transition-state theory on optB88-vdW//r²SCAN+rVV10 predicts that the reaction [C6H15O3Si]* + Ru(PhEt)(Et-chd) → [C6H15O3Si]Ru(PhEt)* + Et-chd (Ru(PhEt)(Et-chd) = (1-ethyl-1,4-cyclohexadiene)(ethylbenzene)ruthenium) at a full inhibitor layer of trimethoxy(propyl)silane (bound by Si(nPr)(OMe)3 → SiC6H15O3* + ½ H2; 1.9 per nm²) on bare Ru(0001) slab (A = 1.57 nm², P = 10 Pa) (remark: not checked against measurements; from a constrained structure, not a true saddle; the products lie above the transition state; with estimated vibrations) has a log10 of the reactive sticking probability at 250 °C of -18.8. transition-state theory on rev-vdW-DF2//r²SCAN+rVV10 predicts that the reaction [C4H7O]* + Hf(NMe2)4 → NMe2* + [C4H7O]Hf(NMe2)3* (Hf(NMe2)4 = tetrakis(dimethylamido)hafnium) at a full inhibitor layer of butanal (bound by butanal → C4H7O* + ½ H2; 5.4 per nm²) on bare Pt(111) slab (A = 1.67 nm², P = 10 Pa) (remark: not checked against measurements; a structure isn't fully relaxed; from a constrained structure, not a true saddle; the reference layer relaxed to a lower form; with estimated vibrations) has a log10(k/s⁻¹) from the adsorbed state at 250 °C of -23.4. optB88-vdW//r²SCAN+rVV10 predicts that the reaction Ru(cymene)(chd) → C16H21Ru* + H* (by C-H scission; Ru(cymene)(chd) = (1,3-cyclohexadiene)(p-cymene)ruthenium) on OH-terminated a-MoO3 (4.1 OH/nm²) as a model for molybdenum native oxide (1.46 nm² supercell) (remark: not checked against measurements; its electronic state is in doubt; one patch of a glass that a learned potential made) has an energy of the adsorbed products relative to the separated reactants, with surface annealing of -1.70 eV. ωB97M-V//r²SCAN+rVV10 gives the reaction Ru(acac)(CO)2* + H2 → RuH(CO)2* + Hacac on amorphous Al2O3 with 7.2 OH per nm², carrying the product of O-H* + Ru(acac)2(CO)2 → O-Ru(acac)(CO)2* + Hacac (2.22 nm² supercell) (remark: not checked against measurements; one patch of a glass that a learned potential made; the slab has a lower form) a reaction barrier from the adsorbed state of 1.13 eV, a ΔE_TS (vs. separated reactants) of 0.23 eV, a reaction energy from the separated reactants to the adsorbed products of -0.69 eV, an overall reaction energy, separated reactants to separated products of 0.41 eV, a ΔE_rxn (separated reactants → separated products, surface annealed) of 0.18 eV and a desorption energy of the gaseous by-product of 1.10 eV.